{"formula": "O vacancy in the interfacial region between an amorphous Al2O3 film and the ZnO(11-20) substrate", "case": "at a depth of 0.5 Å in amorphous Al2O3 from interface 1, with 2 Al and 1 Zn nearest neighbors", "xc": "r2SCAN", "remark": "one site in one model; one charge is only metastable; a lower structure may be missing; the same calculation in HSE06 missed its lab check", "defect transition level (+2/0) above EV of ZnO [eV]": 2.49}